Calculated properties

DFT (r2SCAN) run on InGa2AlSb4 (R3m, #160), -1.5% biaxial strain in the (0001) plane finished: elastic strain energy = 5.065 meV per atom, mean in-plane stress (negative in compression) = -1.778 GPa
DFT-PBE run on RbAgSe (F-43m, #216) finished: me* = 0.08 m_0
Tersoff (force field) run on SiC7 (P-43m), +1% biaxial strain in the (001) plane finished: elastic strain energy = 3.351 meV per atom, mean in-plane stress (negative in compression) = 7.861 GPa
WC run on Zn3S2Se (Cc, #9), -0.8% uniaxial strain along [100] finished: calculated min. direct gap = 2.227 eV
MACE-MPA-0 (machine-learned potential) run on Sr2SCl2 (Ibam, #72) (remark: without LO-TO splitting) finished: highest phonon wavenumber at q = 0 (without LO–TO splitting) = 274 1/cm
DFT-PBEsol run on lead monoxide, sheet finished: orientationally averaged effective hole mass (harmonic average) = 1.485 m_0
DFT-PBE run on HfTiZr2S8 (C222, #21), -1.5% biaxial strain in the (100) plane finished: maximum distance from Hf to its first-shell neighbors = 2.550 Å, out-of-plane strain ε⊥ for the (100) orientation = 1.252 %
DFT (r2SCAN) run on LaAu3GeAl (P2/m, #10) (remark: doubtful: it includes the strain energy of another functional's geometry) finished: E_form = -0.59 eV/atom